First-principles data

Formula	Case	Functional	Remark	Adsorption energy E_ads (negative = exothermic) [eV]
SnBr4 on hydroxylated α-cristobalite SiO2(101) with 4.9 Q3 silanols per nm²	coverage 0.61 per nm², intact	RPBE-D3//r2SCAN+rVV10	the same calculation in r2SCAN+rVV10 missed its lab check	-0.42